Formula	System	Theory	Remark	Density of states within about 0.2 eV of the Fermi level [states/eV per atom]
Janus PtSSe	two-dimensional (2D) nanosheet, number of layers: 5	PBE+D3(BJ)	doubtful	0.165